Simulation summary

crystal  symmetry  functional  result
monoclinic Sr₂Pt₂Ga  C2/c, monoclinic  r2SCAN  average Bader volume of Sr 19.1 Å^3; average Bader volume of Pt 28.8 Å^3; average Bader volume of Ga 21.6 Å^3
monoclinic MnPd₈Au₂  C2/m, monoclinic  r2SCAN  density of electronic states at εF 0.79 per eV per atom